in-plane Bi diffusion along the coincidence interface between Cu(111) and Si-terminated 3C-SiC(111), matched at 13:9 surface cells, rotated by 13.9°, SiC strained by -1.4% and -1.4% | DFT (r2SCAN) (remark: this method missed its lab check; an idealized interface) | substitutional Bi energy relative to the most stable Bi site there: 0.00 eV | energy of the Bi–vacancy pair on the Cu lattice sites above the Bi ground-state configuration there: 0.52 eV